Compound & Symmetry & Case & Functional & Remark & Result \\
\hline
ZnAl2O4 spinel & Fd-3m & -3% biaxial strain in the (001) plane & GLLB-SC & - & hole effective mass (harmonic mean over directions) 1.302 m_0 \\
tetragonal O6 Sn1 Sr2 Zr1 & I4/m & under biaxial strain of +0.75% in the (001) plane & DFT (PBEsol) & doubtful & hole effective mass (harmonic mean over directions) 2.215 m_0 \\
cubic double perovskite Pb$_{2}$ScTaO$_{6}$ & - & - & optB88-vdW & doubtful & hole effective mass (harmonic mean over directions) 1.670 m_0 \\
monoclinic Nb1 O10 Ta3 & Pm & - & DFT-LDA & doubtful & hole effective mass (harmonic mean over directions) 4.949 m_0 \\
monoclinic Lu1 O14 Sc5 Ta2 & C2 & under biaxial strain of +2.4% in the (001) plane & DFT (PBEsol) & - & hole effective mass (harmonic mean over directions) 1.786 m_0; total energy per atom referenced to zero strain 9.844 meV per atom; average in-plane stress (tensile positive) 5.876 GPa \\
orthorhombic Al3 B3 N5 P1 & Amm2 & - & rev-vdW-DF2 & - & hole effective mass (harmonic mean over directions) 1.480 m_0 \\
orthorhombic O4 Ti1 Zr1 & Pmn2$_{1}$ & under biaxial strain of +2% in the (001) plane & DFT-LDA & doubtful & hole effective mass (harmonic mean over directions) 2.463 m_0 \\
rhombohedral Au2 Cd1 Cl6 Mn1 & R3 & - & DFT (PBE) & doubtful & hole effective mass (harmonic mean over directions) 1.486 m_0 \\
rhombohedral B2 O6 Sc1 Y1 & R$\bar{3}$ & - & DFT (r2SCAN) & - & hole effective mass (harmonic mean over directions) 1.685 m_0 \\
trigonal Hf1 O6 Zr2 & P$\bar{3}$m1 & - & GLLB-SC & - & hole effective mass (harmonic mean over directions) 0.837 m_0 \\
PbCd3S4 & R3m & - & optB88-vdW & - & hole effective mass (harmonic mean over directions) 0.973 m_0 \\
orthorhombic B2 N1 P1 & Pmm2 & pressurized to 1.5 GPa & DFT-LDA & doubtful & hole effective mass (harmonic mean over directions) 0.472 m_0 \\
O1 Sn1 & - & freestanding sheet & GLLB-SC & doubtful & hole effective mass (harmonic mean over directions) 1.309 m_0 \\
double perovskite Sr$_{2}$NiMoO$_{6}$ & I4/m & uniaxially strained by +3% along [100], zero transverse strain & DFT (r2SCAN) & doubtful & hole effective mass (harmonic mean over directions) 0.686 m_0 \\
rhombohedral O3 Sb1 Sc1 & R$\bar{3}$ & - & DFT (PBEsol) & - & hole effective mass (harmonic mean over directions) 1.668 m_0 \\
InAlPAs & Pmm2 & +2% uniaxial strain along [100] & PBEsol+D3(BJ) & - & hole effective mass (harmonic mean over directions) 0.177 m_0 \\
ZnGaAlO4 & Imma & -1.2% biaxial strain in the (001) plane & PBE+D3(BJ) & - & hole effective mass (harmonic mean over directions) 1.654 m_0 \\
monoclinic Ag2 Al1 Ga1 O4 & Pc & - & PBE+D4 & - & hole effective mass (harmonic mean over directions) 2.936 m_0 \\
beta-Cu$_{2}$HgI$_{4}$ & I$\bar{4}$2m & -2.4% strain applied along the [110] axis & DFT-LDA & doubtful: the gap is so narrow that the bands may be inverted & hole effective mass (harmonic mean over directions) 0.253 m_0 \\
trigonal Cd1 Se4 Y2 & P3m1 & - & DFT (PBE) & - & hole effective mass (harmonic mean over directions) 1.741 m_0 \\
tetragonal Ca2 O6 Sn1 Ti1 & P4mm & - & DFT (PBEsol) & doubtful & hole effective mass (harmonic mean over directions) 1.561 m_0 \\
monoclinic Cd3 Se4 Zn1 & Cm & biaxially strained by +2% in the (010) plane, cell otherwise fixed & GLLB-SC & - & hole effective mass (harmonic mean over directions) 0.274 m_0 \\
Ag2TaNbO6 & Amm2 & - & DFT (PBEsol) & doubtful & hole effective mass (harmonic mean over directions) 1.228 m_0 \\
InYAlN3 & Cm & - & DFT (PBE) & - & hole effective mass (harmonic mean over directions) 0.573 m_0 \\
orthorhombic O6 Pb2 Ta1 Y1 & Pmm2 & - & DFT (r2SCAN) & doubtful & hole effective mass (harmonic mean over directions) 0.683 m_0 \\
SrCaAsI & Pmm2 & -0.5% biaxial strain in the (001) plane & DFT (r2SCAN) & - & hole effective mass (harmonic mean over directions) 0.917 m_0 \\
rhombohedral Ga1 In1 O3 & R$\bar{3}$ & under biaxial strain of +1.2% in the (0001) plane & GLLB-SC & - & hole effective mass (harmonic mean over directions) 3.039 m_0 \\
rhombohedral Cd2 S4 Se1 Zn3 & R3m & pressurized to 1.5 GPa & r²SCAN+rVV10 & - & hole effective mass (harmonic mean over directions) 0.367 m_0 \\
orthorhombic Ge1 O4 Si1 & Fmmm & pressurized to 4 GPa & DFT (PBE) & doubtful & hole effective mass (harmonic mean over directions) 1.664 m_0 \\
In2GaAl2Sb5 & Cm & - & DFT-LDA & - & hole effective mass (harmonic mean over directions) 0.078 m_0 \\
calcite CaCO$_{3}$ & - & shear strain of +1.5% between the [1$\bar{1}$00] and [0001] directions & LAK & doubtful & hole effective mass (harmonic mean over directions) 2.667 m_0 \\
monoclinic O8 Ti3 Zr1 & Cm & pressurized to 5 GPa & DFT (PBE) & doubtful & hole effective mass (harmonic mean over directions) 4.705 m_0 \\